Task: estimate the MACE-MPA-0 (machine-learned potential) result for tetragonal NbP (No. 109) (-3% biaxial strain in (001), no Poisson relaxation).
Answer: E_strain 54.09 meV/atom and direction-averaged in-plane stress σip (positive for tension) -21.14 GPa